First-principles data

## 3C-silicon carbide, substitutional tungsten on the silicon site (W_{Si}), total magnetization (μB): 0 for q = +2, 1 for q = +1
r2SCAN meta-GGA results
remark: such values missed their lab check
emission linewidth at 0 K for electron capture by the +2 charge state: 0.38 eV
luminescence band width at 0 K for capture of a hole by the defect with charge +1: 0.38 eV

## amorphous In-Ga-Zn-O (In:Ga:Zn = 2:1:3), Ga atom (bonded to 4 O; 3.50 Å from the defect) at an O vacancy holding one H (charge -1; as H on metal; the missing O was bonded to 1 Ga and 3 Zn; nearest metals Ga at 1.8 Å, Zn at 1.9 Å, Zn at 2.5 Å, Zn at 2.9 Å and Zn at 3.3 Å)
r2SCAN meta-GGA results
remark: not checked against measurements; a learned potential made the glass; it may ionize in a larger cell; metals trap two of the electrons, and in HSE06 such forms are almost never as stable as charge +1; without the cell's charged background, about 0.2 eV higher per unit of positive charge; with the core hole its sign may differ
initial-state contribution to the Ga 1s binding energy shift from the average over Ga atoms in the defect-free film: -0.26 eV
initial-state Ga 1s core-level binding energy shift relative to the same atom in the defect-free structure: -0.06 eV

## SiCl on Rh(100), A = 1.16 nm²
optB88-vdW//rev-vdW-DF2 results
remark: at best metastable in rev-vdW-DF2; a forced packing, past saturation
Ē_f per adsorbate (θ = 11.2 nm⁻², zero of energy: SiH4(g), HCl(g), H2(g)): -2.62 eV

## α-alumina (R-3c), substitutional zirconium on the aluminum site adjacent to substitutional calcium on the aluminum site (Zr_{Al}–Ca_{Al}), +2 charge state, S = 1, near-C1 symmetry
PBEsol on HSE06 geometries results
total net spin on aluminum atoms: -0.01 electrons
total net spin on calcium atoms: 0.03 electrons
total net spin on oxygen atoms: 1.98 electrons
total net spin on zirconium atoms: 0.00 electrons